First-principles data

At the DFT (r2SCAN) level, La2MgHf (P4/mmm) shows a distance between the nearest lanthanum and hafnium atoms of 3.43 Å and a shortest Mg–Mg bond length of 3.44 Å.